Simulation summary

BaSb2F12 (space group P-1) was studied in r²SCAN+rVV10, where its electron band mass equals 0.81 mₑ.

Within r2SCAN, orthorhombic Sc₂GaAl₂ (space group Amm2, no. 38) is found to have a CIELAB lightness of 77, an a* of 0.00, a b* (CIELAB color) of 3 and a CIE 1976 a,b chroma of 3.

Within r²SCAN+rVV10, tetragonal Ba₂Pd₄PtBi₃ (space group P4̄m2, no. 115) is found to have a ratio of absorption cross-section to particle volume for a small sphere suspended in water at wavelengths of 400 to 700 nm of 25 μm²/μm³ and a ratio of absorption cross-section to particle volume for a small sphere suspended in water at wavelengths of 700 to 1350 nm of 8.8 μm²/μm³.

rhombohedral SrCa₂US₆ (space group R3, no. 146) was studied in r2SCAN, where its r2SCAN gap without SOC equals 1.32 eV.

Within r2SCAN, tetragonal CaTiNi₂ (space group P4/mmm, no. 123) is found to have an absolute value of the nuclear quadrupole coupling constant of titanium of 21.0 MHz, a maximum titanium nuclear quadrupole resonance (NQR) frequency of 4.50 MHz, a Vzz(Ni) of -4.94 ×10²¹ V/m², a ηQ(Ni) of 0.00, an absolute value of the nuclear quadrupole coupling constant of nickel of 19.3 MHz and a maximum nickel nuclear quadrupole resonance (NQR) frequency of 9.67 MHz.

monoclinic MgSbO₂Br (space group P2₁/m, no. 11) was studied in r²SCAN+rVV10 shifted to the HSE06 gap, where its 589 nm refractive index along an indicatrix axis inclined at 29° to a equals 2.09, its index of refraction for b-polarized light (589 nm) equals 2.17 and its refractive index (589 nm, 20° from c) equals 2.26.

Within r2SCAN, K5NpO6 (space group C2/m) is found to have a number of electrons in occupied 2p states per O atom of 4.8 and an occupied O 2p band centre relative to the VBM of -1.37 eV.

Co2TaIn (space group Fm-3m) was studied in r2SCAN, where its modulus of the Co atomic spin moment with SO coupling equals 1.20 μ_B and its net μ_spin (SOC) equals 2.00 μB per formula unit.

Within r2SCAN, trigonal Mg₂ZrRh₃ (space group P3̄m1, no. 164) is found to have a real part of the relative permittivity at 633 nm of -2.0 and an imaginary part of the dielectric constant at a wavelength of 633 nm of 18.

cubic TaFe₄Co (space group F4̄3m, no. 216) was studied in r2SCAN, where its ⟨q_Bader⟩(Ta) equals 1.13 e, its ⟨q_Bader⟩(Fe) equals -0.26 e and its ⟨q_Bader⟩(Co) equals -0.09 e.

Within r2SCAN, Y2NiC4 (space group Ibam) is found to have a CIELAB lightness of 70, an a* of 0.00, a b* (CIELAB color) of 1 and a CIE 1976 a,b chroma of 1.

Within r2SCAN, rhombohedral Na₆AgF₁₂ (space group R3̄, no. 148) is found to have a magnetic moment per atom of 0.3 μB per atom.